First-principles data

Crystal & Space group & System & Theory & Result \\
\hline
GeSi & P2$_1$, no. 4 & gallium-for-silicon substitution (site 7 of 8), 1 in 16 & r2SCAN & unit cell dimension a 11.10 angstrom; lattice parameter b 5.560 angstrom; c 11.12 angstrom; mean distance between the dopant and its 4 nearest neighbours 2.416 angstrom; ΔV/V (per-atom volumes) 0.439 % \\
Ge$_5$STe$_4$(010) & Cm, no. 8 & 8.3 Å film & LDA & EA 4.2 eV \\